GGA-PBEsol predicts that Na₂CdSnS₄(100) surface (space group I4̄) (film thickness 9.7 Å) has an electron affinity of 3.72 eV.

r²SCAN predicts that Hf₂PdSi₂(100) surface (space group C2/m) (film thickness 8.9 Å) has a surface energy σ of 2.18 J/m^2.

TM gives In5BN3P3 (space group P3m1) a density of states within about 0.4 eV of the Fermi energy of 0.087 states/eV per atom.

r²SCAN predicts that Ca₂ScO₃(001) surface (space group Immm) (film thickness 14.8 Å) has a density of states within about 0.2 eV of the Fermi energy of 0.281 states/eV per atom.